Computed values

When La2HfTiO7 (Imma) is calculated with HSE06 (remark: doubtful: it includes the strain energy of another functional's geometry), the energy of mixing from La2Hf2O7 and La2Ti2O7 in the Fd-3m structure is 2.627 meV/atom.